{"compound": "hydroxylated m-HfO2(001) with 7.6 bridging OH groups per nm²", "system": "reaction O-H* + O-Hf(NEtMe)3* → (O)2Hf(NEtMe)2* + HNEtMe (later ligand exchange; following O-H* + Hf(NEtMe)4 → O-Hf(NEtMe)3* + HNEtMe; the grafted Hf is bonded to two O and one OH of the surface), 1.06 nm² cell", "method": "rev-vdW-DF2//r2SCAN+rVV10", "remark": "not checked against measurements", "reaction energy (to the separated products) [eV]": 0.34, "reaction energy (to the separated products, at the best site found) [eV]": 0.27, "reaction energy (to the adsorbed products, before desorption) [eV]": -0.76, "desorption energy of the gaseous product [eV]": 1.10}
{"compound": "step in which adsorbed C2H5 and adsorbed O react to give adsorbed CH3CH and adsorbed OH on Mo(110)", "method": "RPBE//rev-vdW-DF2", "remark": "not checked against measurements", "reaction energy (each species adsorbed separately) [eV]": 0.82}
{"compound": "surface step NH* + O* → OH* + N* over Si-terminated TaSi2(10-12)", "method": "rev-vdW-DF2", "remark": "not checked against measurements; the surface itself rearranges", "reaction energy (each species adsorbed separately) [eV]": 0.95}
{"compound": "scission of surface-bound CH2CCHCCH2 into surface-bound CH2CCH and CH2C on the Al/Sc termination of Al3Sc(111)", "method": "optB88-vdW//rev-vdW-DF2", "remark": "not checked against measurements", "reaction energy (each species adsorbed separately) [eV]": 0.11}
{"compound": "splitting of surface-bound Rh(C2H4)2(acac) into Rh(C2H4)2* and acac* at Rh(211)", "system": "acac: acetylacetonate", "method": "rev-vdW-DF2", "remark": "this method puts whole depositions too far uphill; a pose with a barely broken bond is lower", "reaction energy (each species adsorbed separately) [eV]": -1.41}
{"compound": "bond-scission step SiHN(C(CH3)(NCH(CH3)2))(CH(CH3)2)(ad) → H(ad) + SiN(C(CH3)(NCH(CH3)2))(CH(CH3)2)(ad) on the Si-terminated (111) facet of CoSi2", "method": "rev-vdW-DF2", "remark": "not checked against measurements", "reaction energy (each species adsorbed separately) [eV]": -0.56}
{"compound": "native oxide of tungsten, modeled as amorphous WO3 with 4.1 OH per nm²", "system": "reaction O-H* + Hf(MeCp)2Me(OMe) → O-Hf(MeCp)2Me* + MeOH (Hf(MeCp)2Me(OMe) = methoxo(methyl)bis(methylcyclopentadienyl)hafnium), 1.46 nm² cell", "method": "r2SCAN+rVV10", "remark": "not checked against measurements; one patch of a glass that a learned potential made", "reaction energy (from the separated reactants to the adsorbed products) [eV]": -1.46, "reaction energy (from the separated reactants to the separated products) [eV]": -0.83, "desorption energy of the gaseous product [eV]": 0.63}
{"compound": "the reaction AlH2F* → AlH2* + F* on Al/Ir-terminated IrAl(110)", "method": "r2SCAN+rVV10//rev-vdW-DF2", "remark": "this method puts whole depositions too far uphill; a bond is so stretched that an adsorbate may be little more than its pieces", "reaction energy (each species adsorbed separately) [eV]": 1.66}
{"compound": "the reaction CH2CH* → CH2* + CH* on Ru(10-11)", "method": "RPBE//rev-vdW-DF2", "remark": "not checked against measurements", "reaction energy (each species adsorbed separately) [eV]": -0.83}
{"compound": "surface reaction Rh(CH3CH(CH2)CH3)F3(ads) → RhF3(ads) + CH3CH(CH2)CH3(ads) on RhAl(110) with mixed Al/Rh termination", "method": "rev-vdW-DF2", "remark": "this method puts whole depositions too far uphill", "reaction energy (each species adsorbed separately) [eV]": 1.16}
{"compound": "hydroxylated monoclinic ZrO2(-111) with 4.5 bridging OH nm⁻²", "system": "reaction O-H* + HfCp2Me2 → O-Hf(C5H5)Me2* + CpH (HfCp2Me2 = bis(cyclopentadienyl)dimethylhafnium), 1.33 nm² cell", "method": "optB88-vdW//r2SCAN+rVV10", "remark": "not checked against measurements", "reaction energy (from the separated reactants to the adsorbed products) [eV]": -1.31, "reaction energy (from the separated reactants to the separated products) [eV]": -0.61, "reaction energy (from the separated reactants to the separated products, with the surface annealed) [eV]": -0.78, "desorption energy of the gaseous product [eV]": 0.70}
{"compound": "the reaction CH2CHC* → CH2* + CHC* on Si-terminated PtSi(011) (axes b < a < c)", "method": "RPBE//rev-vdW-DF2", "remark": "not checked against measurements", "reaction energy (each species adsorbed separately) [eV]": 0.62}
{"compound": "decomposition of surface-bound BH2OC(CH3)(CHC(CH3)(O)) to adsorbed acetylacetonate and adsorbed BH2 on iridium (211)", "system": "acac: acetylacetonate", "method": "r2SCAN+rVV10//rev-vdW-DF2", "remark": "not checked against measurements; a bond is so stretched that an adsorbate may be little more than its pieces", "reaction energy (each species adsorbed separately) [eV]": -0.28}
{"compound": "splitting of SiI2OCH3* into CH3O* and SiI2* on the NbSi2(10-12) surface with silicon as the outermost layer", "method": "RPBE//rev-vdW-DF2", "remark": "not checked against measurements; the surface itself rearranges", "reaction energy (each species adsorbed separately) [eV]": -0.14}
{"compound": "surface reaction Al(Me-amd)(CH3)(ads) → Al(Me-amd)(ads) + CH3(ads) on NiAl(110) (Al/Ni termination)", "system": "Me-amd: N,N'-dimethylacetamidinate", "method": "optB88-vdW//rev-vdW-DF2", "remark": "this method puts whole depositions too far uphill", "reaction energy (each species adsorbed separately) [eV]": 0.74}
{"compound": "the reaction NHN* → NH* + N* on Mo/N-terminated β-Mo2N(001)", "method": "rev-vdW-DF2", "remark": "not checked against measurements", "reaction energy (each species adsorbed separately) [eV]": -1.35}
{"compound": "a-Al2O3 slab with 7.2 surface OH per nm²", "system": "reaction Mo(CO)6 → Mo(CO)5* + CO at a full inhibitor layer of iodoethane (bound by EtI + H* → C2H5* + HI; 4.5 per nm²), less one molecule per cell,, 1.11 nm² cell", "method": "optB88-vdW//r2SCAN+rVV10", "remark": "not checked against measurements; one patch of a glass that a learned potential made; the slab has a lower form", "reaction energy (from the separated reactants to the adsorbed products) [eV]": 0.35}
{"compound": "(2×1) Si(100) with one hydrogen atom chemisorbed on each atom of the surface dimers", "system": "etch step (*O)(*Si)(*SiH)SiH + H(g) → (*Si)(*SiH)SiH2 + *O• (H• breaking the Si-O back bond, from the Si side; O inserted in one of its back bonds), 1.18 nm² cell", "method": "r2SCAN+rVV10", "remark": "not checked against measurements; other bonds change too", "reaction energy (from the separated reactants to the product) [eV]": -0.42}
{"compound": "AlH(CH3)2Br(a) → AlH(CH3)2(a) + Br(a) on the Al-terminated (110) face of Al3Ta", "method": "optB88-vdW//rev-vdW-DF2", "remark": "this method puts whole depositions too far uphill", "reaction energy (each species adsorbed separately) [eV]": -0.13}
{"compound": "reaction Si(CH3)(N(C(CH3)(NCH3))(CH3))* → Me-amd* + SiCH3* on Cu(111)", "system": "Me-amd: N,N'-dimethylacetamidinate", "method": "optB88-vdW//rev-vdW-DF2", "remark": "not checked against measurements", "reaction energy (each species adsorbed separately) [eV]": 0.32}
{"compound": "otherwise H-covered Ge(110)", "system": "reaction CH3* + H* → CH4(g) (recombinative desorption) at two bonded surface atoms (Ge-CH3 and Sn-H), 1.36 nm² cell", "method": "rev-vdW-DF2//r2SCAN+rVV10", "remark": "not checked against measurements; the surface rearranged as it relaxed", "reaction energy (to the separated products) [eV]": 0.16, "reaction energy (to the adsorbed products, before desorption) [eV]": 0.04, "desorption energy of the gaseous product [eV]": 0.13}
{"compound": "Si0.5Ge0.5(100)-(2×1) slab with every dimer atom bonded to a single H", "system": "etch step (*Ge)2GeH2 + H(g) → (*Ge)GeH3 + *Ge• (H• breaking the Ge-Ge back bond; once the site has reacted with 1 H2), 1.22 nm² cell", "method": "r2SCAN+rVV10", "remark": "not checked against measurements; one random arrangement of the alloy", "reaction energy (from the separated reactants to the product) [eV]": -1.09}
{"compound": "bare W(110)", "system": "reaction HfCpCl3 → Hf(C5H5)Cl2* + Cl* (HfCpCl3 = trichloro(cyclopentadienyl)hafnium) at a full inhibitor layer of (dimethylamino)trimethylsilane (bound by SiMe3(NMe2) → SiC5H14N* + ½ H2; 2.0 per nm²), less one molecule per cell,, 1.48 nm² cell", "method": "r2SCAN+rVV10", "remark": "not checked against measurements", "reaction energy (from the separated reactants to the adsorbed products) [eV]": -3.18}
{"compound": "clean GaAs(001)-c(4×4)β surface", "system": "reaction CBr4(g) → CBr3* + Br* (dissociative adsorption) at the two atoms of one dimer (bare As and bare As), the dimer is the middle one of its block, 1.28 nm² cell", "method": "RPBE//r2SCAN+rVV10", "remark": "not checked against measurements", "reaction energy (from the separated reactants to the product) [eV]": 0.76}
{"compound": "amorphous Si3N4 with 4.3 NH2 and 4.3 NH per nm²", "system": "reaction [C2H3O2]* + Ru(dmbd)(CO)3 → [C2H3O2]Ru(dmbd)(CO)2* + CO (Ru(dmbd)(CO)3 = tricarbonyl(2,3-dimethylbutadiene)ruthenium) at a full inhibitor layer of acetic acid (bound by AcOH + NH2* → C2H3O2* + NH3; 4.3 per nm²), 1.16 nm² cell", "method": "optB88-vdW//r2SCAN+rVV10", "remark": "not checked against measurements; a spectator ligand has slipped on or left its metal; its edge-sharing tetrahedra may be unusually reactive; one patch of a glass that a learned potential made; the slab has a lower form", "reaction energy (from the separated reactants to the separated products) [eV]": 1.04}
{"compound": "Al(CH3)2Cl2* + CoCl* → Al(CH3)Cl2* + Co(CH3)Cl* on CoAl(110) (Al/Co termination)", "method": "optB88-vdW//rev-vdW-DF2", "remark": "this method puts whole depositions too far uphill; a bond is so stretched that an adsorbate may be little more than its pieces; a pose with a barely broken bond is lower; the program warned about an electronic state", "reaction energy (each species adsorbed separately) [eV]": 0.42}
{"compound": "*CNH → *CN + *H on the Si/Ti-terminated Ti5Si3(0001) facet", "method": "rev-vdW-DF2", "remark": "not checked against measurements; the program warned about an electronic state", "reaction energy (each species adsorbed separately) [eV]": -1.23}
{"compound": "methylated a-SiO2 representing SiOCH, with surface densities of 2.8 nm⁻² for Si-CH3 and 1.4 nm⁻² for OH", "system": "reaction OH* + BuSH → SBu* + H2O (BuSH = butanethiol), 1.45 nm² cell", "method": "optB88-vdW//r2SCAN+rVV10", "remark": "not checked against measurements; one patch of a glass that a learned potential made; the slab may have a lower form", "reaction energy (from the separated reactants to the adsorbed products) [eV]": -0.17, "reaction energy (from the separated reactants to the separated products) [eV]": 0.14, "desorption energy of the gaseous product [eV]": 0.31}
{"compound": "the reaction Ti(N(CH3)2)3(NH2)(Cp)* → Ti(HN(CH3)2)(N(CH3)2)2Cp(NH)* on N/Ti-terminated TiN(100)", "method": "RPBE//rev-vdW-DF2", "remark": "this method puts whole depositions too far uphill", "reaction energy (each species adsorbed separately) [eV]": -0.81}
{"compound": "Langmuir–Hinshelwood step H2O* + O* → 2 OH* on the Al termination of Al3Ti(110)", "method": "r2SCAN+rVV10//rev-vdW-DF2", "remark": "not checked against measurements", "reaction energy (each species adsorbed separately) [eV]": -0.25}
{"compound": "reaction Sc(CH3NC(CH3)NCH2)* → Sc* + CH3NC(CH3)NCH2* on Sc/Si-terminated ScSi(010) (axes c < a < b)", "method": "rev-vdW-DF2", "remark": "this method puts whole depositions too far uphill; the program warned about an electronic state", "reaction energy (each species adsorbed separately) [eV]": 1.33}
{"compound": "AlN(0001), with NH2 on three in four of the top Al atoms and NH3 on the rest", "system": "reaction N-H* + HfCp2Cl2 → N-Hf(C5H5)Cl2* + CpH (with that N pulled off the surface, so that the unit has no bond to the surface; HfCp2Cl2 = dichlorobis(cyclopentadienyl)hafnium), 1.00 nm² cell", "method": "optB88-vdW//r2SCAN+rVV10", "remark": "not checked against measurements; a product has no bond to the surface, and might desorb; the polar slab has an unscreened field", "reaction energy (from the separated reactants to the adsorbed products) [eV]": 1.00, "reaction energy (from the separated reactants to the separated products) [eV]": 1.55, "desorption energy of the gaseous product [eV]": 0.55}